PBE+D3(BJ) gives SrAl4 (space group No. 139) (+3% strain applied along the [001] axis) (remark: doubtful) a DOS within ~0.2 eV of EF of 0.252 states/eV per atom.